KSrNi2P2 (P-3m1); DFT (r2SCAN) (remark: the magnetic order is undecided); magnetic moment: 0.17 μB per atom
Ir2MnGa (Fm-3m); DFT (r2SCAN); magnetic moment: 0.00 μB per atom
phenakite-type LiZnPO4; r2SCAN+rVV10; magnetic moment: 0.00 μB per atom
BaMnAsF (P4/nmm); DFT (r2SCAN); magnetic moment: 0.00 μB per atom
ThBC (C2/m); r2SCAN+rVV10; magnetic moment: 0.00 μB per atom
Zr5Ge3B (P63/mcm); DFT (r2SCAN); magnetic moment: 0.00 μB per atom
CaPbCl4 (P4/mmm); r2SCAN+rVV10; magnetic moment: 0.00 μB per atom
YTl3O (P4/nmm); r2SCAN+rVV10; magnetic moment: 0.00 μB per atom
CsRh2Sb2 (I4/mmm); r2SCAN+rVV10; magnetic moment: 0.00 μB per atom
Li2BiSBr3 (P3m1); r2SCAN+D4; magnetic moment: 0.00 μB per atom
Y8C3I10 (C2/m); r2SCAN+rVV10; magnetic moment: 0.00 μB per atom
Cs2PtH6 (Fm-3m); r2SCAN+D3; magnetic moment: 0.00 μB per atom
Sr2AcN2 (P-3m1); r2SCAN+rVV10; magnetic moment: 0.00 μB per atom
tuite (Ca3(PO4)2); DFT (r2SCAN); magnetic moment: 0.00 μB per atom
NaTaO3 (R3c); DFT (r2SCAN); magnetic moment: 0.00 μB per atom
Tl4BaI6 (I4/mmm); r2SCAN+rVV10; magnetic moment: 0.00 μB per atom
LiRhF4 (P2/c); DFT (r2SCAN); magnetic moment: 0.00 μB per atom
Li2ZnSe2 (P2/m); DFT (r2SCAN); magnetic moment: 0.00 μB per atom
TiWB2 (Amm2); DFT (r2SCAN); magnetic moment: 0.00 μB per atom
IrSb (P63/mmc); r2SCAN+rVV10; magnetic moment: 0.00 μB per atom
ordered K1.5Na0.5AuAs (P21/m); r2SCAN+rVV10; magnetic moment: 0.00 μB per atom
CrB-type SrSi; DFT (r2SCAN); magnetic moment: 0.00 μB per atom
CsRbHfCl6 (P3m1); DFT (r2SCAN); magnetic moment: 0.00 μB per atom
LiInSeS (Pmm2); hybrid DFT (HSE06); magnetic moment: 0.00 μB per atom